Calculations on a gain peak (mostly the symmetric C-H stretch of CH2 bonded to two C) in the infrared difference spectrum (after less before, reacting groups only, field normal to the surface, 20 cm-1 line width) of the step O-H* + Ru(EtCp)2 → O-Ru(EtCp)* + EtCpH on hydroxylated α-Al2O3(0001) slab bearing 15.3 bridging OH per square nanometer of surface (1.4 nm² surface cell) with r2SCAN+rVV10 (remark: not checked against measurements; the product may have lower forms) yield an infrared intensity gained (per cell, as that of one line of the same height) of 4.7 km/mol.
With optB88-vdW//rev-vdW-DF2, we obtain for the reaction Ir(EtCp)(chd)* → Ir(chd)* + (EtCp)* on Ir(211) (chd: 1,3-cyclohexadiene) (remark: the same calculation in rev-vdW-DF2 missed its lab check; an adsorbate's ring lies on the surface, and has nearly left its metal) an activation barrier from the adsorbed reactant of 0.11 eV.
With r2SCAN+rVV10, we obtain for F2 adsorbed on Si(111), with one CH3 on each top Si atom (coverage 0.87 per nm², reacted: split into CH3F (with CH3 from the surface, unbound) and F (on Si), 1 F-F bond opened) a net Bader charge on the adsorbate's original atoms of -1.57 e and a vacuum level shift on adsorption of 0.10 eV.
With RPBE, we obtain for interfacial B in the Rh(111)/SiO2(0001) coincidence interface (crystalline SiO2, α-quartz structure, O-terminated) (interfacial solute density of one atom per 0.81 nm², 13:4 surface cells in coincidence at 13.9°, SiO2 side strained by -1.5% and -1.5%) (remark: not checked against measurements; an idealized interface, with no sites tried inside the SiO2) a segregation energy from an interstitial site in bulk Rh (negative if bound) (most stable site) of -3.09 eV.
With HSE06, we obtain for a Si-site vacancy neighboring Al at the Si position (V(Si)–Al(Si)) in 4H-SiC [P63mc, No. 186] (hk configuration on the Si sublattice, M = 1 μB (q = 0) and 2 μB (q = -1), metastable geometry in the 0 charge state) (remark: the same atoms are lower as another defect; may be a broken-symmetry spin state; the spin is unsure; the pair isn't bound at some charges; such values missed their lab check) a relaxation energy (charge 0, from the geometry of charge -1) of 0.26 eV, a Huang Rhys factor (charge 0, from the geometry of charge -1) of 4.5, an effective phonon energy (charge 0, along the 0/-1 configuration coordinate) of 45 meV, a relaxation energy (charge -1, from the geometry of charge 0) of 0.31 eV, a Huang Rhys factor (charge -1, from the geometry of charge 0) of 5.4 and an effective phonon energy (charge -1, along the 0/-1 configuration coordinate) of 46 meV.
With PBEsol on HSE06 geometries, we obtain for a N-site vacancy neighboring Ca at the Al position (V(N)–Ca(Al)) in wurtzite AlN [P63mc, No. 186] (charge -1, spin 1/2, about C1 symmetry, nucleus: Al with 3 N at 1.88 to 1.92 Å, with the most spin) (remark: the isotropic part lacks core polarization) an isotropic ²⁷Al hyperfine coupling a of 331 MHz and an axial ²⁷Al hyperfine coupling b (A∥ = a + 2b) of 23.3 MHz.
With r2SCAN, we obtain for an O atom (bonded to 1 In, 1 Ga and 1 Zn; 2.96 Å from the defect) at an O vacancy (charge 0; the missing O was bonded to 2 In, 1 Ga and 1 Zn; nearest metals Ga at 1.5 Å, In at 2.1 Å, In at 2.6 Å, Zn at 2.9 Å and Zn at 3.0 Å) in amorphous phase of In-Ga-Zn-O with 3:2:1 cation stoichiometry (remark: not checked against measurements; a learned potential made the glass; with the core hole its sign may differ) an initial-state O 1s binding-energy shift (relative to its element's mean in the defect-free film) of -0.12 eV and an initial-state O 1s binding-energy shift (relative to the same atom without the defect) of -0.19 eV.
With harmonic transition-state theory on RPBE//rev-vdW-DF2, we obtain for the elementary step Rh(acac)* + O* → Rh(CH3C(O)CHC(CH2)O)* + OH* on the Rh(100) surface (acac: acetylacetonate) a log10 of the forward rate constant in s⁻¹ (200 °C, per site at unit coverages) of 2.5, a log10 of the forward rate constant in s⁻¹ (300 °C, per site at unit coverages) of 4.3, a log10 of the forward rate constant in s⁻¹ (400 °C, per site at unit coverages) of 5.6 and a log10 of the backward rate constant in s⁻¹ (300 °C, per site at unit coverages) of 1.3.
Calculations on heavily Al-doped α-Ga2O3 (R-3c), [Al] = 6.5×10²⁰ cm⁻³ (1.56% of Ga sites) (neutral dopants in a periodic supercell, undoped r2SCAN lattice parameters, without SOC) with r2SCAN (remark: not checked against measurements) yield a dopant scattering potential for electrons (rms matrix element times cell volume, between states 0.59 Å⁻¹ apart and 1.04 eV from the band edge) of 32 eV Å³.
Calculations on the reaction Al(MeCp)* → Al* + (MeCp)* on Al-terminated D023-ZrAl3(110) with rev-vdW-DF2 (remark: this method puts whole depositions too far uphill) yield a reaction energy (each species adsorbed separately) of -0.02 eV.
With r2SCAN+rVV10, we obtain for the band of the bend of OH bonded to Si (mixed with the Si-O stretch of OH bonded to Si; motion of the slab's own bonds; the lower in wavenumber of 2 such; 3 modes per cell) at the reacting site after the step O-HfCl3* + glycol → O-HfCl2(OCH2CH2OH)* + HCl (earlier: HfCl4 binds at O-H and loses Cl as HCl) on α-cristobalite SiO2(101) surface with 4.9 single silanol groups per nm² (1.6 nm² surface cell) (remark: such values missed their lab check in r2SCAN+rVV10; the product may have lower forms) a harmonic wavenumber of the band's lowest mode of 847 cm-1, a harmonic wavenumber of the band's highest mode of 903 cm-1, a harmonic wavenumber (as seen by a field normal to the surface) of 891 cm-1 and a harmonic wavenumber (as seen by a field parallel to the surface) of 859 cm-1.
Calculations on N at the O position neighboring Hf at the Ge position (N(O)–Hf(Ge)) in hexagonal GeO2 (charge +1, spin 1, about C1 symmetry, nucleus: O with 1 Ge at 1.74 Å and 1 Hf at 1.92 Å, 2.76 Å from the atom with the most spin) with r2SCAN on HSE06 geometries (remark: in a test radical the isotropic part was over 25% off the all-electron value) yield an isotropic ¹⁷O hyperfine coupling a of -7.47 MHz and an axial ¹⁷O hyperfine coupling b (A∥ = a + 2b) of -3.89 MHz.
With HSE06, we obtain for an O vacancy with added H near the interface of orthorhombic HfO2(100) on amorphous SiO2 (0.7 Å into the orthorhombic HfO2 from interface 1) (remark: one site in one model) a net spin moment (charge state +1) of 0.00 μB, a length of the H atom's shortest bond, to Hf (charge state +1) of 1.981 Å and an intrinsic atomic orbital (IAO) charge of the H atom (charge state +1) of -0.33 e.
Calculations on the reaction O-H* + ZnMe2 → O-ZnMe* + CH4 (first ligand exchange) on hydroxylated wurtzite ZnO(0001) with 5.6×10¹⁴ cm⁻² bridging OH groups (1.08 nm² supercell) with HSE06-D3(BJ)//r2SCAN+rVV10 (remark: r2SCAN+rVV10 missed its lab check on barriers; a higher saddle may lie on the way; the polar slab has an unscreened field; the saddle covers only a later part of the step; the saddle covers only part of the step) yield a reverse barrier (from the adsorbed products) of 0.90 eV.
With LC-ωPBE-D3(BJ)/SMD//B3LYP-D4, we obtain for the breaking of the Sc-O bond in a cluster model of Sc2O3, Sc(OH)2(H2O)-OSc(OH)2(H2O), on reaction with H3PO4 in the aqueous phase (3 additional explicit water molecules, 1 M etchant, pathway in which the metal first binds the incoming group) (remark: this method missed its lab check; a structure keeps a stray imaginary mode; includes the metal's uptake of water; the metal may hold too few waters; forms with a further bridge, which can be much lower, were left out) a Gibbs energy of the reactant complex relative to the separated reactants (25 °C) of -114.6 kJ/mol.
Calculations on the surface step Si2H6* + Cl* → SiH3SiH2* + HCl* on the Si-terminated (112) surface of tetragonal WSi2 with 8.0 pre-adsorbed Cl per nm² (supercell area of 1.24 nm²) with rev-vdW-DF2 (remark: this method missed its lab check on clean surfaces' barriers; the layer has a lower arrangement that the search missed; the barrier may be too high, as the path starts above the reactants' lowest state; the surface itself rearranges; the layer rearranges into a higher form than its reference, and a lower one may exist; may include a further rebuilding of the surface) yield an energy of the transition state less that on the clean surface, both relative to the gas of 1.63 eV.